{"formula": "SrTiO3-based perovskite alloy with 2 La on the Sr sublattice and 2 Sc on the Ti sublattice per 8 formula units", "case": "single quasi-random supercell, zero stress", "xc": "HSE06 on r²SCAN+rVV10 geometries", "remark": "not checked against measurements", "formation energy relative to 0.75 perovskite SrTiO3 + 0.25 perovskite LaScO3 [meV per formula unit]": 58.4}